Simulation summary

Ti2Co4GaAl (I-4m2); MS-B86bl (remark: doubtful: it includes the strain energy of another functional's geometry); total energy with respect to the P4/mmm configuration with 100% unlike-atom pairs 101.2 meV atom⁻¹
YLuCl2Br4 (C2); r2SCAN+D3(BJ); heat of formation -2.43 eV per atom
LiGeBiSe3 (Pm); r2SCAN; total energy with respect to the P3m1 configuration with 33% unlike-atom pairs 15.36 meV atom⁻¹
ScSbY2O6 (R3); HSE06 (remark: doubtful: it includes the strain energy of another functional's geometry); heat of formation -3.03 eV per atom
BaSrCrNbO6 (F-43m), spins alternating (001) planes; r2SCAN (remark: doubtful); energy referenced to the state obtained from a ferromagnetic (FM) initial guess -31.22 meV per Cr atom
TiMnRhGe (F-43m); r2SCAN; heat of formation -0.54 eV per atom
GaAl2Sb3 (P3m1); HSE06; calculated lowest direct bandgap 1.077 eV
Sr3LaRuZnO8 (Amm2); r2SCAN; unit-cell parameter a 5.568 Å; b lattice parameter 5.548 Å; c-axis length 12.59 Å; density ρ 5.944 g/cm³; mean nearest-neighbor separation 2.114 Å; shortest O nearest-neighbour distance 1.919 Å
K2HfHF5 (Amm2), at 8 GPa; MS1; energy at which optical absorption first reaches 10 per micrometre 6.176 eV; optical reflectivity at a wavelength of 589 nm 5.919 %; real refractive index (589 nm) 1.643; imaginary part of the refractive index at 589 nm 0.000; real refractive index (193 nm) 2.186; imaginary part of the refractive index at 193 nm 0.509
TaNb3N4 (Cm); r2SCAN; average DOS within approximately ±0.4 eV of the Fermi level 0.191 states/eV per atom; energy relative to the Pmm2 ordering -0.308 meV atom⁻¹
CoCuInSb (P2/m); mBEEF; average DOS within approximately ±0.2 eV of the Fermi level 0.474 states/eV per atom
fergusonite LuNbO4 (C2/c); optB86b-vdW; mean atomic volume 11.9 Å3/atom
LaPd (Cmcm); PBEsol; heat of formation -0.77 eV per atom [experiment: formation enthalpy = -150 kJ/mol (298 K, high temperature calorimetry)]
ZnTe (P6422), -3.6% biaxial strain in the (11-20) plane, other dimensions held; HLE17; reciprocal of the direction-averaged inverse hole effective mass 0.219 m0 [experiment: unstrained ZnTe (F-43m): hole mass = 0.6 m_e (300 K)]
Hf2Pd3Ag (P4mm); HSE03; average DOS within approximately ±0.2 eV of the Fermi level 0.293 states/eV per atom
CdZn2Se3 (P3m1); MACE-MPA-0 (machine-learned potential); elastic stiffness constant C44 15.47 GPa; VRH Poisson's ratio 0.329; longitudinal sound velocity v_l (polycrystalline) 3.816 km s⁻¹; v_t (polycrystal) 1.928 km s⁻¹; Debye temperature derived from elastic moduli 217.9 K